Relaxed structures from a DFT study of interstitial He at the C core of the basal 30° Shockley partial in SiC (P63mc)

They can include metastable forms and reference structures, such as a clean host or a free molecule. Learned potentials proposed many of the starting structures, and made any amorphous part.

The defect in the dipole's cell (C448HeSi448, charge -2), relaxed in r2SCAN:
897
Lattice="19.1785 -20.1684 -0.681 18.2296 20.1684 0.7312 0 0 12.3107" pbc="T T T"
Si 20.817 -2.2 0.13
C 15.388 -0.331 0.063
C 17.264 -17.957 0.195
Si 20.835 -17.335 0.199
C 20.899 -5.354 0.241
Si 19.105 -4.728 0.226
C 19.056 -2.835 0.153
C 24.434 -2.801 0.185
Si 15.475 -2.217 0.179
Si 26.208 -2.138 0.198
Si 11.815 0.258 0.164
C 15.549 -15.435 0.287
C 20.883 -15.442 0.253
Si 19.112 -14.81 0.262
C 19.139 -12.914 0.292
C 24.497 -12.923 0.319
Si 15.583 -12.287 0.325
Si 20.925 -12.291 0.294
C 15.592 -10.404 0.323
C 20.932 -10.398 0.304
Si 17.368 -9.77 0.302
Si 22.714 -9.764 0.326
C 17.362 -7.879 0.283
C 22.707 -7.861 0.319
Si 15.579 -7.256 0.296
Si 20.919 -7.244 0.284
C 15.56 -5.374 0.265
Si 13.773 -4.744 0.301
Si 24.474 -4.697 0.279
C 13.729 -2.859 0.253
C 13.804 -12.905 0.364
C 10.258 -10.39 0.426
C 26.287 -10.403 0.389
Si 12.036 -9.768 0.374
C 12.034 -7.89 0.353
Si 10.256 -7.265 0.411
Si 26.285 -7.214 0.395
C 10.255 -5.397 0.418
C 26.282 -5.3 0.361
Si 28.071 -9.771 0.456
C 28.067 -7.856 0.481
Si 8.486 -4.762 0.505
Si 29.895 -4.7 0.546
Si 10.243 -2.242 0.456
C 31.672 -5.351 0.6
C 8.483 -2.896 0.567
C 29.938 -2.802 0.606
C 10.258 -0.464 0.589
C 3.221 -2.842 0.669
Si 5.01 -2.216 0.652
Si 31.752 -2.193 0.692
C 5.082 -0.323 0.745
Si 8.666 0.251 0.735
C 31.876 -0.298 0.839
Si 3.334 0.311 0.775
Si 35.417 0.32 0.842
Si 30.14 0.344 0.912
C 3.421 2.203 0.878
C 8.812 2.148 1.021
C 30.2 2.242 1.027
Si 7.04 2.793 0.951
Si 33.737 2.845 0.964
C 7.078 4.696 1.006
Si 5.299 5.339 0.971
Si 7.111 7.857 1.047
Si 28.479 2.972 1.143
Si 10.699 5.295 1.136
Si 32.016 5.375 1.071
C 10.691 7.215 1.132
C 28.489 4.827 1.164
Si 26.709 5.423 1.242
C 26.708 7.298 1.233
Si 12.473 7.85 1.213
Si 28.488 7.908 1.173
C 12.465 9.754 1.221
Si 24.928 10.405 1.228
C 24.93 12.283 1.223
C 25 2.252 1.316
C 12.505 4.697 1.274
C 23.183 4.753 1.323
Si 16.075 5.346 1.33
Si 21.404 5.373 1.344
C 16.054 7.246 1.287
C 21.385 7.265 1.311
Si 17.827 7.875 1.307
Si 23.154 7.899 1.286
C 17.819 9.765 1.295
C 23.151 9.777 1.268
Si 14.249 10.388 1.265
Si 19.597 10.4 1.295
C 14.253 12.291 1.285
C 19.603 12.293 1.303
Si 12.472 12.921 1.252
Si 17.829 12.915 1.312
Si 23.162 12.916 1.271
C 17.851 14.804 1.343
C 23.177 14.795 1.302
Si 16.081 15.437 1.342
Si 21.415 15.435 1.34
Si 25.074 0.352 1.437
C 14.358 2.189 1.43
C 19.712 2.215 1.427
Si 12.531 2.791 1.37
Si 17.919 2.834 1.426
Si 23.224 2.865 1.372
C 17.868 4.726 1.36
C 16.129 17.333 1.404
Si 17.921 17.964 1.421
C 23.346 -0.298 1.525
Si 19.807 0.319 1.53
C 17.994 19.859 1.501
C 18.062 -0.322 1.565
Si 14.495 0.288 1.607
C 19.926 -17.959 1.724
Si 18.164 -17.33 1.742
C 16.395 -2.847 1.719
C 21.734 -2.823 1.692
Si 18.147 -2.21 1.678
Si 23.502 -2.182 1.688
C 12.775 -0.368 1.712
C 18.212 -15.44 1.796
Si 16.445 -14.805 1.825
Si 21.789 -14.815 1.803
C 21.815 -12.915 1.832
Si 18.251 -12.29 1.836
C 18.26 -10.403 1.839
Si 20.039 -9.768 1.839
C 14.701 -7.889 1.845
C 20.032 -7.872 1.825
Si 18.247 -7.252 1.815
C 18.228 -5.366 1.777
C 23.584 -5.335 1.82
Si 16.439 -4.738 1.786
Si 21.783 -4.719 1.774
C 27.207 -2.722 1.818
Si 12.846 -2.243 1.81
C 16.469 -12.914 1.855
Si 12.923 -12.273 1.913
Si 23.605 -12.295 1.855
C 12.928 -10.399 1.904
C 23.609 -10.396 1.873
Si 14.704 -9.772 1.866
Si 25.394 -9.762 1.918
C 25.388 -7.848 1.923
Si 12.92 -7.27 1.88
Si 23.598 -7.232 1.863
C 12.912 -5.4 1.862
Si 27.191 -4.656 1.906
Si 9.366 -9.768 1.973
C 9.364 -7.896 1.957
Si 7.592 -7.268 2.022
Si 28.966 -7.226 2.037
C 7.597 -5.4 2.049
Si 11.134 -4.775 1.952
C 11.113 -2.909 1.983
C 28.975 -5.319 2.054
Si 5.841 -4.744 2.111
Si 7.65 -2.238 2.136
Si 29.051 -2.16 2.146
Si 32.581 -4.724 2.163
C 5.863 -2.857 2.176
C 32.629 -2.826 2.23
Si 2.351 -2.207 2.219
Si 34.429 -2.202 2.269
C 2.418 -0.313 2.296
C 7.724 -0.35 2.264
Si 0.667 0.318 2.319
Si 5.986 0.291 2.309
Si 27.635 0.55 2.348
C 34.514 -0.307 2.368
Si 32.759 0.329 2.404
Si 4.337 2.822 2.439
C 29.273 -0.294 2.457
C 6.103 2.185 2.458
C 32.841 2.219 2.498
C 4.386 4.718 2.494
Si 9.775 2.716 2.627
Si 31.09 2.861 2.568
C 9.791 4.648 2.639
C 31.123 4.749 2.615
Si 8 5.304 2.568
C 8.007 7.223 2.591
C 27.62 2.369 2.706
Si 29.369 5.42 2.695
C 29.376 7.295 2.703
Si 9.793 7.845 2.66
C 9.787 9.755 2.685
Si 25.852 2.919 2.826
C 25.827 4.791 2.799
Si 13.396 5.329 2.809
Si 24.054 5.398 2.846
C 13.378 7.235 2.769
C 24.043 7.282 2.822
Si 15.155 7.864 2.815
Si 20.494 7.885 2.848
Si 25.818 7.907 2.778
C 15.145 9.76 2.811
C 20.487 9.771 2.832
C 25.816 9.778 2.759
Si 11.569 10.39 2.75
Si 16.926 10.394 2.832
Si 22.264 10.406 2.811
C 11.569 12.3 2.776
C 16.932 12.291 2.845
C 22.268 12.292 2.813
Si 15.153 12.914 2.834
Si 20.498 12.917 2.842
C 11.608 2.129 2.897
C 22.361 2.23 2.93
C 15.196 4.715 2.873
C 20.53 4.736 2.894
Si 18.745 5.36 2.891
C 18.723 7.255 2.853
C 15.177 14.807 2.865
C 20.517 14.802 2.873
Si 18.751 15.437 2.891
C 18.792 17.33 2.949
C 26.055 -0.248 2.991
Si 22.449 0.335 3.045
C 17.052 2.207 2.978
Si 15.245 2.82 2.952
Si 20.579 2.847 2.952
C 15.446 -0.337 3.136
C 20.706 -0.312 3.089
Si 17.17 0.309 3.092
C 19.057 -2.835 3.232
Si 20.816 -2.199 3.209
Si 11.771 0.223 3.233
C 17.264 -17.957 3.271
Si 20.831 -17.333 3.277
C 20.882 -15.441 3.331
Si 19.111 -14.809 3.34
C 15.574 -5.383 3.342
C 20.899 -5.355 3.32
Si 19.106 -4.729 3.304
C 13.769 -2.882 3.329
C 24.45 -2.788 3.262
Si 15.504 -2.224 3.254
Si 26.236 -2.118 3.282
C 15.549 -15.435 3.364
C 13.805 -12.905 3.441
C 19.138 -12.914 3.37
C 24.498 -12.924 3.396
Si 15.584 -12.289 3.402
Si 20.924 -12.291 3.372
C 15.594 -10.408 3.399
C 20.932 -10.399 3.382
Si 17.37 -9.773 3.379
Si 22.714 -9.765 3.404
C 12.035 -7.9 3.43
C 17.367 -7.883 3.36
C 22.707 -7.863 3.397
Si 15.586 -7.263 3.374
Si 20.919 -7.245 3.362
C 26.283 -5.3 3.437
Si 13.79 -4.764 3.378
Si 24.48 -4.691 3.356
C 10.256 -10.392 3.504
C 26.288 -10.404 3.467
Si 12.037 -9.775 3.451
Si 28.071 -9.771 3.533
Si 10.252 -7.29 3.486
Si 26.286 -7.213 3.472
C 10.248 -5.433 3.493
C 28.067 -7.856 3.558
Si 8.481 -4.784 3.585
Si 29.893 -4.702 3.629
Si 10.243 -2.325 3.583
C 31.672 -5.351 3.678
C 8.475 -2.917 3.651
C 3.212 -2.844 3.745
C 29.934 -2.804 3.696
Si 4.995 -2.217 3.731
Si 31.747 -2.188 3.777
C 5.051 -0.324 3.819
Si 3.314 0.312 3.85
C 31.857 -0.294 3.936
Si 8.581 0.247 3.867
Si 35.418 0.321 3.917
Si 30.1 0.352 4.007
C 3.415 2.204 3.957
Si 7.035 2.793 4.034
Si 33.737 2.846 4.04
Si 5.3 5.338 4.05
C 10.218 -0.52 4.147
C 8.81 2.133 4.1
C 30.203 2.24 4.111
C 7.079 4.693 4.084
Si 32.016 5.375 4.148
Si 7.112 7.855 4.125
Si 28.473 2.928 4.23
C 28.485 4.802 4.246
Si 10.699 5.286 4.207
C 10.692 7.21 4.208
C 12.505 4.683 4.335
Si 26.711 5.416 4.32
C 26.709 7.294 4.31
Si 12.473 7.849 4.29
Si 28.486 7.908 4.25
C 12.465 9.754 4.299
C 23.15 9.777 4.345
Si 14.248 10.388 4.343
Si 24.928 10.404 4.306
C 24.929 12.282 4.301
Si 12.472 12.921 4.33
Si 23.161 12.913 4.348
C 25 2.261 4.391
Si 12.534 2.777 4.423
Si 23.225 2.866 4.448
C 17.869 4.726 4.439
C 23.183 4.754 4.4
Si 16.077 5.346 4.409
Si 21.404 5.373 4.421
C 16.055 7.246 4.366
C 21.384 7.265 4.389
Si 17.828 7.875 4.385
Si 23.154 7.899 4.363
C 17.819 9.765 4.373
Si 19.597 10.4 4.373
C 14.253 12.29 4.363
C 19.603 12.292 4.38
Si 17.828 12.915 4.389
C 17.851 14.804 4.42
C 23.173 14.792 4.379
Si 16.081 15.437 4.419
Si 21.411 15.434 4.417
Si 25.113 0.37 4.499
C 14.366 2.187 4.493
C 19.714 2.216 4.507
Si 17.922 2.835 4.506
C 16.128 17.332 4.48
Si 17.919 17.963 4.497
C 23.366 -0.289 4.587
Si 14.54 0.287 4.646
Si 19.81 0.32 4.614
C 17.993 19.859 4.575
C 12.851 -0.375 4.711
C 18.069 -0.321 4.652
C 19.922 -17.959 4.802
Si 18.162 -17.329 4.82
C 16.405 -2.849 4.802
C 21.737 -2.82 4.769
Si 18.154 -2.21 4.76
Si 23.506 -2.174 4.761
C 18.21 -15.439 4.874
Si 16.443 -14.806 4.904
Si 21.789 -14.814 4.881
C 16.468 -12.914 4.933
C 21.815 -12.914 4.91
Si 18.25 -12.29 4.914
Si 23.607 -12.298 4.934
C 18.26 -10.404 4.918
Si 14.708 -9.779 4.944
Si 20.039 -9.769 4.918
C 14.71 -7.899 4.922
C 20.033 -7.874 4.903
Si 18.249 -7.254 4.893
Si 23.599 -7.232 4.939
C 12.934 -5.43 4.937
C 18.231 -5.368 4.856
C 23.585 -5.335 4.895
Si 16.444 -4.741 4.865
Si 21.785 -4.717 4.851
C 27.198 -2.732 4.899
Si 12.878 -2.267 4.865
Si 12.923 -12.275 4.991
C 12.93 -10.401 4.983
C 23.61 -10.397 4.951
Si 25.394 -9.763 4.996
C 9.362 -7.903 5.038
C 25.389 -7.848 5
Si 12.931 -7.29 4.957
Si 11.156 -4.84 5.013
Si 27.189 -4.659 4.984
C 11.172 -3.018 5.013
Si 9.364 -9.773 5.053
Si 7.59 -7.273 5.103
Si 28.965 -7.228 5.115
C 7.592 -5.404 5.129
C 28.973 -5.322 5.132
Si 5.833 -4.75 5.188
Si 32.583 -4.725 5.24
Si 7.614 -2.242 5.212
Si 29.022 -2.149 5.225
C 5.843 -2.868 5.251
C 32.634 -2.829 5.306
Si 2.345 -2.208 5.298
Si 34.432 -2.202 5.346
C 7.623 -0.359 5.339
C 2.406 -0.313 5.373
C 34.522 -0.307 5.443
Si 0.659 0.318 5.397
Si 5.933 0.294 5.389
C 29.16 -0.263 5.518
Si 32.771 0.33 5.473
C 6.095 2.185 5.536
Si 4.332 2.826 5.518
C 32.845 2.22 5.575
Si 31.094 2.863 5.642
C 4.385 4.719 5.572
Si 8.005 5.298 5.646
Si 9.797 2.712 5.701
C 9.797 4.643 5.713
C 31.125 4.751 5.693
C 8.008 7.218 5.669
Si 9.794 7.842 5.737
C 27.591 2.372 5.78
Si 29.37 5.422 5.764
C 13.376 7.229 5.843
C 29.376 7.295 5.778
C 9.787 9.754 5.762
C 25.815 9.776 5.837
Si 11.569 10.389 5.828
C 10.257 -0.53 5.892
Si 25.837 2.929 5.901
C 15.194 4.712 5.949
C 25.822 4.797 5.879
Si 13.393 5.32 5.883
Si 24.05 5.401 5.924
C 18.723 7.255 5.931
C 24.041 7.284 5.9
Si 15.153 7.862 5.893
Si 20.494 7.885 5.926
Si 25.817 7.905 5.855
C 15.144 9.758 5.888
C 20.487 9.77 5.91
Si 16.925 10.393 5.91
Si 22.263 10.405 5.889
C 11.569 12.299 5.854
C 16.932 12.29 5.923
C 22.268 12.291 5.891
Si 15.153 12.913 5.912
Si 20.497 12.916 5.92
C 15.178 14.806 5.943
C 25.949 -0.285 6.048
C 11.646 2.145 5.957
C 22.364 2.23 6.009
Si 15.239 2.817 6.027
Si 20.581 2.847 6.031
C 20.531 4.736 5.973
Si 18.746 5.359 5.97
C 20.515 14.801 5.951
Si 18.749 15.436 5.969
C 18.788 17.329 6.027
Si 22.46 0.335 6.116
Si 27.59 0.554 6.143
C 17.047 2.206 6.055
C 15.429 -0.335 6.217
C 20.715 -0.311 6.168
Si 11.886 0.245 6.17
Si 17.161 0.309 6.174
C 19.059 -2.835 6.313
C 24.433 -2.801 6.341
Si 15.504 -2.223 6.333
Si 20.82 -2.2 6.289
C 17.263 -17.957 6.351
Si 20.828 -17.332 6.355
C 15.549 -15.435 6.443
C 20.881 -15.44 6.409
Si 19.11 -14.809 6.418
C 19.138 -12.913 6.448
Si 20.924 -12.291 6.45
C 17.367 -7.883 6.438
Si 20.919 -7.245 6.44
C 15.574 -5.383 6.421
C 20.9 -5.354 6.398
Si 19.107 -4.729 6.384
Si 24.474 -4.697 6.435
C 13.769 -2.88 6.404
Si 26.208 -2.138 6.353
C 13.804 -12.905 6.521
C 24.501 -12.929 6.474
Si 15.584 -12.289 6.481
C 15.594 -10.408 6.48
C 20.932 -10.398 6.46
C 26.288 -10.405 6.544
Si 12.037 -9.776 6.53
Si 17.37 -9.773 6.458
Si 22.714 -9.765 6.482
C 12.036 -7.901 6.509
C 22.707 -7.862 6.475
Si 15.586 -7.264 6.451
C 26.281 -5.3 6.516
Si 13.791 -4.765 6.455
Si 10.271 -2.322 6.504
C 10.257 -10.394 6.584
Si 28.071 -9.772 6.611
C 28.067 -7.856 6.636
Si 10.252 -7.292 6.567
Si 26.285 -7.214 6.55
C 10.251 -5.436 6.566
Si 8.487 -4.778 6.657
Si 29.895 -4.7 6.701
C 8.492 -2.904 6.704
C 31.672 -5.351 6.755
C 3.206 -2.847 6.823
C 29.939 -2.802 6.761
Si 4.986 -2.218 6.809
Si 31.752 -2.193 6.848
Si 8.707 0.196 6.841
C 5.021 -0.326 6.897
Si 3.298 0.313 6.93
C 31.877 -0.298 6.995
Si 35.415 0.32 6.998
C 3.41 2.206 7.034
Si 30.141 0.344 7.068
Si 7.054 2.766 7.106
Si 33.736 2.845 7.119
Si 5.306 5.331 7.127
C 8.849 2.098 7.166
C 30.2 2.242 7.182
C 7.09 4.678 7.16
Si 32.015 5.375 7.226
Si 7.113 7.854 7.202
Si 28.479 2.972 7.299
C 28.489 4.827 7.32
Si 10.699 5.287 7.286
C 10.691 7.21 7.285
Si 28.487 7.906 7.329
C 12.503 4.686 7.414
Si 26.709 5.421 7.397
C 16.053 7.245 7.443
C 26.708 7.297 7.389
Si 12.473 7.847 7.366
Si 23.154 7.899 7.442
C 12.465 9.752 7.376
C 23.15 9.776 7.423
Si 14.248 10.387 7.421
Si 24.927 10.403 7.385
C 14.253 12.29 7.441
C 24.929 12.28 7.38
Si 12.472 12.921 7.407
Si 23.16 12.912 7.427
C 25 2.252 7.472
Si 12.53 2.783 7.508
Si 23.224 2.865 7.529
C 17.867 4.725 7.516
C 23.183 4.753 7.479
Si 16.074 5.345 7.487
Si 21.404 5.373 7.5
C 21.385 7.265 7.467
Si 17.827 7.874 7.463
C 17.818 9.765 7.451
Si 19.597 10.399 7.451
C 19.603 12.292 7.458
Si 17.828 12.914 7.467
C 17.851 14.804 7.499
C 23.17 14.789 7.457
Si 16.081 15.437 7.498
Si 21.409 15.432 7.495
Si 25.075 0.352 7.594
C 14.356 2.188 7.571
C 19.71 2.215 7.585
Si 17.917 2.833 7.584
C 16.127 17.333 7.559
Si 17.919 17.963 7.577
C 18.06 -0.321 7.732
C 23.347 -0.298 7.683
Si 14.489 0.288 7.721
Si 19.806 0.319 7.692
C 17.991 19.859 7.657
Si 18.148 -2.21 7.84
Si 23.502 -2.182 7.845
C 12.762 -0.368 7.759
C 19.923 -17.959 7.881
Si 18.163 -17.329 7.898
C 18.228 -5.366 7.934
Si 16.439 -4.737 7.945
Si 21.783 -4.719 7.931
C 16.396 -2.846 7.884
C 21.734 -2.823 7.85
Si 12.849 -2.253 7.927
C 18.211 -15.439 7.952
Si 16.444 -14.805 7.982
Si 21.79 -14.815 7.957
C 16.469 -12.914 8.012
C 21.816 -12.914 7.987
Si 18.25 -12.29 7.992
Si 23.607 -12.298 8.01
C 18.26 -10.403 7.997
C 23.61 -10.397 8.027
Si 14.705 -9.774 8.022
Si 20.038 -9.768 7.996
C 14.704 -7.892 8
C 20.032 -7.872 7.981
Si 12.924 -7.275 8.035
Si 18.247 -7.252 7.971
Si 23.598 -7.232 8.018
C 12.919 -5.408 8.013
C 23.584 -5.335 7.976
C 11.133 -2.937 8.043
C 27.207 -2.722 7.973
Si 12.923 -12.274 8.071
C 12.929 -10.4 8.062
Si 9.365 -9.769 8.132
Si 25.394 -9.763 8.073
C 9.364 -7.898 8.119
C 25.388 -7.849 8.078
Si 11.142 -4.79 8.074
Si 27.191 -4.656 8.061
Si 7.591 -7.268 8.179
Si 28.966 -7.227 8.192
C 7.595 -5.4 8.201
C 28.976 -5.319 8.209
Si 5.837 -4.747 8.262
Si 32.581 -4.724 8.318
C 5.852 -2.864 8.318
Si 7.636 -2.24 8.275
Si 29.051 -2.16 8.301
C 7.654 -0.363 8.341
C 32.629 -2.826 8.386
Si 2.347 -2.208 8.378
Si 34.429 -2.202 8.426
Si 5.949 0.29 8.432
C 2.408 -0.313 8.459
C 34.514 -0.307 8.525
Si 0.661 0.318 8.479
Si 27.635 0.55 8.504
C 29.273 -0.294 8.612
Si 32.759 0.329 8.561
C 6.1 2.181 8.606
Si 4.336 2.823 8.591
C 4.386 4.718 8.649
C 32.841 2.219 8.654
Si 31.09 2.861 8.724
Si 8.005 5.299 8.723
C 8.008 7.22 8.746
Si 9.792 2.709 8.78
C 9.795 4.646 8.79
C 31.123 4.749 8.772
Si 9.793 7.843 8.814
C 9.787 9.754 8.839
C 27.62 2.369 8.862
Si 29.369 5.419 8.851
C 13.375 7.23 8.921
C 29.376 7.295 8.86
Si 25.818 7.907 8.934
C 25.816 9.778 8.916
Si 11.569 10.389 8.905
C 11.569 12.299 8.931
C 11.634 2.147 9.039
Si 25.852 2.919 8.982
C 15.191 4.711 9.027
C 25.828 4.791 8.955
Si 13.39 5.321 8.963
Si 18.744 5.359 9.048
Si 24.054 5.398 9.002
C 18.722 7.255 9.009
C 24.044 7.282 8.978
Si 15.153 7.862 8.97
Si 20.493 7.885 9.004
C 15.144 9.758 8.966
C 20.486 9.77 8.988
Si 16.925 10.393 8.988
Si 22.263 10.405 8.968
C 16.931 12.29 9.001
C 22.268 12.291 8.97
Si 15.153 12.913 8.99
Si 20.497 12.916 8.998
C 15.177 14.807 9.021
C 20.515 14.801 9.03
Si 18.75 15.436 9.048
C 26.056 -0.247 9.147
C 17.04 2.205 9.133
C 22.359 2.23 9.087
Si 15.233 2.815 9.108
Si 20.577 2.847 9.109
C 20.529 4.736 9.051
C 18.79 17.329 9.106
C 10.159 -0.511 9.232
C 20.704 -0.312 9.248
Si 11.785 0.226 9.239
Si 17.137 0.308 9.249
Si 22.447 0.335 9.202
C 15.39 -0.331 9.292
C 17.264 -17.957 9.428
Si 20.833 -17.334 9.432
C 19.054 -2.835 9.392
C 24.451 -2.788 9.417
Si 15.479 -2.218 9.411
Si 20.815 -2.2 9.367
Si 26.237 -2.118 9.437
C 15.55 -15.435 9.52
C 20.883 -15.442 9.486
Si 19.112 -14.81 9.496
C 19.139 -12.914 9.526
Si 20.925 -12.291 9.527
C 20.932 -10.398 9.538
Si 17.368 -9.77 9.536
C 17.362 -7.879 9.516
Si 15.58 -7.256 9.529
Si 20.918 -7.245 9.518
C 15.562 -5.374 9.498
C 20.898 -5.354 9.476
Si 13.775 -4.745 9.535
Si 19.104 -4.728 9.462
Si 24.48 -4.691 9.512
C 13.735 -2.858 9.484
C 13.805 -12.905 9.598
C 24.498 -12.924 9.552
Si 15.584 -12.287 9.559
C 15.592 -10.405 9.557
C 26.287 -10.403 9.621
Si 12.036 -9.769 9.608
Si 22.714 -9.765 9.559
C 12.034 -7.891 9.586
C 22.706 -7.863 9.553
Si 10.255 -7.269 9.643
Si 26.286 -7.214 9.627
C 10.254 -5.404 9.64
C 26.284 -5.3 9.592
Si 10.228 -2.262 9.577
C 10.257 -10.389 9.662
Si 28.071 -9.771 9.688
C 28.067 -7.856 9.713
Si 8.482 -4.767 9.733
C 31.672 -5.352 9.833
Si 29.893 -4.702 9.784
C 8.473 -2.908 9.782
C 3.217 -2.844 9.9
C 29.934 -2.804 9.851
Si 5.005 -2.217 9.884
Si 31.747 -2.188 9.933
Si 8.63 0.217 9.88
C 5.062 -0.325 9.972
Si 3.323 0.311 10.008
C 31.857 -0.294 10.091
Si 35.419 0.321 10.075
C 3.418 2.204 10.11
Si 30.1 0.352 10.163
C 8.813 2.135 10.239
Si 7.045 2.786 10.18
Si 33.737 2.846 10.196
C 7.081 4.692 10.237
Si 5.302 5.337 10.204
C 30.203 2.24 10.267
Si 32.017 5.375 10.304
Si 7.112 7.856 10.278
Si 28.474 2.929 10.386
C 28.485 4.803 10.401
Si 10.697 5.291 10.361
C 10.69 7.213 10.363
Si 12.472 7.848 10.444
Si 28.487 7.91 10.407
C 25 2.261 10.546
C 12.5 4.688 10.495
Si 26.712 5.417 10.475
C 16.052 7.244 10.521
C 21.385 7.265 10.545
C 26.709 7.295 10.466
Si 17.826 7.874 10.541
Si 23.154 7.9 10.519
C 12.465 9.753 10.453
C 17.818 9.765 10.529
C 23.151 9.778 10.501
Si 14.248 10.387 10.498
Si 19.597 10.399 10.529
Si 24.928 10.406 10.462
C 14.253 12.29 10.518
C 19.603 12.292 10.536
C 24.931 12.284 10.458
Si 12.472 12.92 10.485
Si 17.828 12.915 10.545
Si 23.162 12.915 10.505
C 23.175 14.794 10.535
Si 12.527 2.78 10.595
Si 23.225 2.866 10.603
C 17.865 4.724 10.594
C 23.183 4.754 10.556
Si 16.072 5.344 10.565
Si 21.404 5.374 10.577
C 17.851 14.804 10.577
Si 16.081 15.437 10.575
Si 21.414 15.435 10.573
C 16.129 17.332 10.636
C 23.366 -0.289 10.742
Si 25.114 0.37 10.654
C 14.353 2.192 10.654
C 19.707 2.215 10.662
Si 17.914 2.832 10.661
Si 17.921 17.963 10.655
C 17.994 19.859 10.736
C 18.047 -0.321 10.806
Si 14.455 0.293 10.813
Si 19.797 0.319 10.767
C 21.737 -2.821 10.924
Si 18.14 -2.209 10.915
Si 23.506 -2.174 10.917
C 12.72 -0.336 10.884
He 10.546 0.865 10.881
C 19.926 -17.96 10.958
Si 18.165 -17.33 10.976
C 18.212 -15.44 11.029
Si 21.79 -14.815 11.035
Si 18.245 -7.251 11.049
C 18.224 -5.364 11.011
C 23.585 -5.335 11.05
Si 16.433 -4.734 11.022
Si 21.785 -4.717 11.007
C 16.385 -2.843 10.959
Si 12.815 -2.219 11.022
Si 16.444 -14.806 11.059
C 16.469 -12.913 11.089
C 21.816 -12.914 11.065
Si 12.923 -12.271 11.147
Si 18.251 -12.29 11.069
Si 23.606 -12.296 11.088
C 12.928 -10.397 11.139
C 18.259 -10.402 11.074
C 23.609 -10.396 11.105
Si 14.703 -9.769 11.099
Si 20.038 -9.768 11.073
C 14.698 -7.884 11.077
C 20.03 -7.872 11.058
Si 12.917 -7.261 11.112
Si 23.599 -7.232 11.094
C 12.905 -5.39 11.092
Si 27.189 -4.66 11.139
C 27.198 -2.732 11.054
Si 9.367 -9.763 11.209
Si 25.394 -9.762 11.15
C 9.367 -7.887 11.194
C 25.389 -7.848 11.156
Si 11.126 -4.75 11.165
C 11.089 -2.887 11.157
Si 7.593 -7.264 11.257
Si 28.965 -7.228 11.27
C 7.599 -5.396 11.283
C 28.973 -5.323 11.288
Si 5.842 -4.742 11.342
Si 32.583 -4.725 11.395
C 5.864 -2.858 11.403
Si 7.651 -2.231 11.359
Si 29.021 -2.149 11.38
C 32.634 -2.829 11.461
Si 2.354 -2.207 11.454
Si 34.432 -2.202 11.502
C 2.423 -0.313 11.535
C 7.714 -0.348 11.456
Si 5.991 0.292 11.522
C 34.522 -0.307 11.6
Si 0.669 0.317 11.556
Si 32.771 0.33 11.629
C 29.16 -0.263 11.673
C 6.104 2.186 11.686
C 32.845 2.22 11.731
Si 4.34 2.822 11.67
C 4.386 4.718 11.726
Si 31.094 2.864 11.797
C 31.125 4.751 11.848
Si 7.998 5.309 11.8
C 8.005 7.226 11.824
C 27.591 2.372 11.935
Si 9.781 2.752 11.878
C 9.79 4.667 11.873
Si 29.371 5.422 11.92
C 29.377 7.297 11.934
Si 9.793 7.845 11.892
C 9.787 9.755 11.918
C 25.822 4.798 12.034
Si 13.389 5.322 12.043
C 13.375 7.23 12
Si 15.152 7.862 12.048
Si 25.818 7.909 12.011
C 15.144 9.758 12.043
C 25.817 9.781 11.992
Si 11.569 10.389 11.983
Si 22.264 10.406 12.045
C 11.569 12.3 12.009
C 22.269 12.293 12.047
Si 25.837 2.93 12.056
C 15.19 4.712 12.107
C 20.53 4.736 12.127
Si 18.745 5.359 12.124
Si 24.051 5.402 12.079
C 18.723 7.255 12.086
C 24.043 7.285 12.056
Si 20.494 7.885 12.081
C 20.487 9.771 12.065
Si 16.925 10.393 12.065
C 16.932 12.29 12.079
Si 15.153 12.913 12.067
Si 20.498 12.918 12.075
C 15.178 14.806 12.098
C 20.517 14.803 12.107
Si 18.752 15.437 12.125
C 25.949 -0.285 12.203
C 11.646 2.189 12.161
C 17.039 2.205 12.212
C 22.363 2.23 12.163
Si 15.232 2.815 12.188
Si 20.579 2.846 12.185
C 18.794 17.331 12.183
C 20.712 -0.312 12.318
Si 17.135 0.308 12.327
Si 22.458 0.335 12.268
Si 27.589 0.554 12.299
